Crystal & System & Functional & Remark & ¹⁷O quadrupole coupling C_Q (eQV_zz/h) [MHz] \\
\hline
low-density amorphous InGaZnO$_4$ (4.75 g/cm³) & O atom (bonded to 1 In and 2 Zn; 3.92 Å from the defect) at interstitial H (charge -1; as a hydroxyl; nearest metals Zn at 2.3 Å, In at 2.6 Å, In at 2.7 Å, In at 2.8 Å and Ga at 2.9 Å) & HSE06 on r2SCAN geometries & such values missed their lab check; a learned potential made the glass; metals trap two of the electrons, and in HSE06 such forms are almost never as stable as charge +1; includes a lasting rearrangement of the glass & 5.93 \\